{"formula": "magnesium cadmium zinc oxide (MgCd2Zn3O6)", "sg": "Cm", "case": "uniaxial strain ∥ [001]: -1.5%", "xc": "GGA-PBEsol", "longest distance from Cd to its first shell of neighbours [Å]": 2.188, "mean transverse strain [%]": 0.608}